Computed values

Formula, Space group, System, Functional, Remark, Valence band maximum below the vacuum level [eV]
VOCl (vanadium oxymonochloride), Pmmn, "freestanding sheet, 2L", LDA+U, -, 6.93
γ-copper monochloride, -, "(110) slab, 9.6-Å-thick slab", PBE+D3(BJ), "doubtful: the cells may differ in a second way, such as a distortion that only some of them made, so their differences needn't come from the stated change", 5.22
SnSSe, P3m1, "freestanding sheet, 3L", rev-vdW-DF2, doubtful, 6.01
HfSSe, Cm, "sheet, 1 layer", PBEsol, -, 5.85
AlGaO3, R3c, "(11-20) slab, 4.9-Å-thick slab", HSE06@PBE, -, 8.13
tetragonal plumbous oxide, -, "freestanding sheet, 2L", PW91, -, 4.32
zinc-blende aluminum monophosphide, -, "(110) slab, 17.4-Å-thick slab", SCAN, -, 5.97
In2CO, P-6m2, "(11-20) slab, 7.7-Å-thick slab", LDA, -, 4.88